DFT results

With LDA (VWN), we obtain for GaInLa₂O₆ (R-3) a hole mass (harmonic mean over directions) of 1.480 m_e.